Compound; Space group; System; Method; Remark; Average electron effective mass [m0]
Ca2BiTaO6; I4/m; on the lattice of Pb2BiTaO6; LDA; -; 0.64
PtZrS4; P2/m; +1.5% biaxial strain in the (100) plane, other dimensions held; r2SCAN; -; 0.47
Ag3AsSe3; R3c; -3% biaxial strain in the (0001) plane; r2SCAN+D4; -; 0.37
Mo2W2Se7Te; P3m1; +3% biaxial strain in the (0001) plane; PBE+D3(BJ); -; 0.46
TiZrBa2O6; P4/mmm; +2% uniaxial strain along [001]; r2SCAN; -; 0.68
tetragonal TiCaO3 perovskite; -; -2% uniaxial strain along [110]; PBE; doubtful; 0.79
Al3P2As; P3m1; -; r2SCAN; -; 0.33
Al2YLaO6; I-42m; -1.5% biaxial strain in the (001) plane, other dimensions held; PBEsol; -; 0.63
Sn2Cs2Cl3Br3; Pmm2; -1.2% biaxial strain in the (001) plane; PBEsol; doubtful: the gap is so narrow that the bands may be inverted; 0.08
GeSi6C7; R3m; -; PBEsol; -; 0.42
Al2SbBr; Cm; -; PBE+D3; -; 0.49
GeSi5C5Sn; R3; -; PBEsol; -; 0.33